First-principles data

A surface Zn atom (bonded to 4 O; 1.1 Å below the adsorbate-free surface's top heavy atom) beside the adsorbed product of the step OH* + tBuOH → OtBu* + H2O on hydroxylated wurtzite ZnO(0001) (5.6 bridging OH/nm²) (coverage 0.92 per nm²) was studied in PBEsol ΔSCF on r2SCAN+rVV10 geometries (remark: the slab has an unscreened polarization field; the slab's own field lowers the top's lines by roughly 0.2 eV against the substrate's; the product may have lower forms), where its Zn 2p3/2 relative binding energy (substrate line set to zero) equals 0.36 eV.